Compound, Symmetry, Method, n (HSE06), HSE06 birefringence, experiment
trigonal CaNb₂O₆, No. 147, "HSE06, on the structure from r²SCAN+U, of the electrons alone, at long wavelengths", 1.982, 0.360, "CaNb2O6 (fersmite, Pbcn): refractive index = 2.19 (at 589 nm, greatest principal value, natural mineral, about 6 wt% rare-earth oxides and 2 wt% TiO2)"
triclinic Rb₄Hf₄Ge₃O₁₆, No. 1, "HSE06, on the structure from r²SCANh, of the electrons alone, at long wavelengths", 1.562, 0.009, -
tetragonal Sm₈Si₄O₁₄Te₅Se, No. 141, "HSE06, on the structure from r²SCANh, of the electrons alone, at long wavelengths", 2.405, 0.029, -
trigonal K₃V₄O₁₀(BO₃), No. 143, "HSE06, on the structure from HSEsol, of the electrons alone, at long wavelengths", 1.861, 0.359, -
ZnCo3Te4, P-43m, "HSE06, on the structure from r²SCAN, of the electrons alone, at long wavelengths", 2.799, 0.000, -
ScAl7P8, P-4m2, "HSE06, on the structure from r²SCANh, of the electrons alone, at long wavelengths", 2.707, 0.029, -
Ca2MgSiF2, P63/mmc, "HSE06, on the structure from r²SCAN, of the electrons alone, at long wavelengths", 2.460, 0.629, -
trigonal Nb₆V₃O₁₁, No. 164, "HSE06, on the structure from r²SCAN+U, of the electrons alone, at long wavelengths", 2.885, 0.009, -